DFT results

When the neutral point defect Al_Mg in AlGa2LaMg (space group I-4m2) (25-atom cell, μi = μi(pure element)) is calculated with DFT-r2SCAN, the defect formation energy is 0.01 eV.
We ran GAM on the (101) surface plane of GaNb4Sb2 (space group I4/mcm) (t_film = 11.2 Å) and found that its density of states within about 0.2 eV of the Fermi level is 0.750 states/eV per atom.
When the neutral point defect V_Ir in IrNbNi4 (space group F-43m) (24-atom cell, μi = μi(pure element)) is calculated with AM05 (remark: doubtful: it includes the strain energy of another functional's geometry), the defect formation energy is 2.99 eV.
We ran DFT-PBEsol on C2SiTa (space group P1) and found that its volume is 11.6 Å³/atom.
When Ag substituting for Pd (next to 4 Pd and 8 Pt) in IrPt4Pd3 (space group C2/m) (1 in 12) is calculated with r2SCAN+D3(BJ)-ATM (remark: doubtful: it includes the strain energy of another functional's geometry), the substitution energy is 0.13 eV.
When Ca5CoO6 (space group C2/m) is calculated with PBEsol+DMFT, the largest lasting moment of a d shell in the paramagnet is 2.927 μB and the largest instantaneous moment of a d shell is 2.941 μB.
We ran HLE17 on the (110) surface plane of AlMnPtRh (space group F-43m) (t_film = 6.4 Å) and found that its density of states within about 0.2 eV of the Fermi level is 0.337 states/eV per atom, its spin polarisation near the Fermi level is -12.79 % and its largest spin moment on one atom is 4.328 μB.
We ran SCAN on Al2GaNi3Zn (space group C2/m) and found that its density of states within about 0.4 eV of the Fermi level is 0.469 states/eV per atom.